- wurtzite ZnO with Ga on 12.5% of the cation sites and compensating vacancies on 6.25% of the cation sites, stress-free, one quasi-random Zn39Ga6O48 cell, single domain: r2SCAN meta-GGA (remark: not checked against measurements) piezoelectric modulus e33 1.29 C m⁻², piezoelectric modulus e31 -0.48 C m⁻², piezoelectric modulus e15 -0.44 C m⁻², thin-film piezoelectric stress constant e31,f (clamped) -1.13 C m⁻²
- polar orthorhombic (Pca21) HfO2 with Li on 6.25% of the cation sites and compensating vacancies on 4.69% of the O sites, stress-free, one quasi-random Hf30Li2O61 cell, single domain, axis 1 the long one and 3 along the polarization as counted from fluorite: r²SCAN+rVV10 (remark: not checked against measurements) piezoelectric modulus e33 -0.46 C m⁻², piezoelectric modulus e31 0.59 C m⁻², piezoelectric modulus e32 -1.18 C m⁻², piezoelectric modulus e15 0.34 C m⁻², piezoelectric modulus e24 0.87 C m⁻²